- diamond-cubic germanium (Fd-3m), C_Ge–V_Ge, spin magnetic moments of 2 and 1 μB in charge states -2 and -3, respectively: r²SCAN (remark: the spin is unsure; depends on the cell's size; one charge would lose its carrier to a band; such barriers missed their lab check, and real ones can be far lower) ΔE_b for electron capture, q = -2 (classical, from potential energy curves along the configuration coordinate) 0.06 eV, Marcus barrier for electron capture in charge state -2 0.06 eV, Marcus barrier for valence-band hole capture by the -3 charge state 1.20 eV
- free-standing (111) slab of polar orthorhombic (Pca21) ZrO₂ with 5 cation layers, ε_biaxial = -3%, 1 OH⁻(ads) on P+ and 1 H⁺(ads) on P− per cell of area 43 Å², polar axis ∥ [001]: one-shot HSE06 on r2SCAN+rVV10 orbitals and geometries (remark: this method missed its lab check; sensitive to the arrangement of H; the k-mesh can miss a band edge) bulk-based ionization potential (IP) of the positive polar face 7.38 eV, ionization energy (IE) from the bulk VBM at the face with negative polarization charge 7.46 eV
- transition state of the gas-phase reaction Hf(CH3O)(MeCp)2(CH3) + B(OH)(OSiH3)2 → Hf(OB(OSiH3)2)(MeCp)2(CH3) + CH3OH, singlet path; second reactant: a molecular model of boron's hydroxyl; surface modeled: silica: ωB97X-D3(BJ) modulus of the imaginary frequency ω‡ 321 cm^-1, Hirshfeld partial charge summed over the first reactant's atoms 0.11 e
- bare TiN(100), reaction Mo(PhEt)2 → Mo(PhEt)* + PhEt* (Mo(PhEt)2 = bis(ethylbenzene)molybdenum) at a full inhibitor layer of aniline (bound by aniline → C6H6N* + ½ H2; 4.5 per nm²), 1.78 nm² cell: optB88-vdW//r2SCAN+rVV10 (remark: not checked against measurements; a surface atom is drawn up, over an unknown barrier; from a constrained structure, not a true saddle; its electronic state is in doubt) activation barrier relative to the adsorbed state 5.58 eV
- a-SiO₂ (4.1 OH/nm²), reaction O-[C4H12NSi]* + Mo(NtBu)2(NMe2)2 → O-Mo(NtBu)2(NMe2)* + [C4H12NSi]NMe2 (Mo(NtBu)2(NMe2)2 = bis(tert-butylimido)bis(dimethylamido)molybdenum) at a full inhibitor layer of bis(dimethylamino)dimethylsilane (bound by SiMe2(NMe2)2 + H* → SiC4H12N* + C2H7N; 2.1 per nm²), less one molecule per cell,, 1.45 nm² surface unit cell: r2SCAN+rVV10 (remark: one patch of a glass that a learned potential made; the reference layer relaxed to a lower form; the slab has a lower form) d_TS(Si–N), reacting atoms 2.34 Å, d_TS(Mo–O), reacting atoms 3.12 Å, d_TS(Si–O), reacting atoms 1.74 Å, d_TS(Mo–N), reacting atoms 2.14 Å
- elementary step SiCl₃F* → SiCl₃* + F* on the Ru/Si-terminated (110) surface of RuSi in the CsCl structure type: RPBE//rev-vdW-DF2 (remark: not checked against measurements) reaction energy at infinite separation of the adsorbed species -0.37 eV
- gas-phase dissociative ionization e⁻ + Ir(OMe) → Ir⁺ + OCH3 + 2 e⁻: B2GP-PLYP-D3(BJ)//ωB97X-D3(BJ) (remark: not checked against measurements; a ground state's spin is unsure) thermodynamic energy threshold E_thr at 0 K 11.67 eV
- gas-phase dissociation NEt2 → CH3CH2NCH2 + CH3, parent molecule: diethylaminyl radical: PBE0-D3(BJ)//ωB97X-D3(BJ) (remark: not checked against measurements) bond dissociation energy (BDE) at 0 K 1.18 eV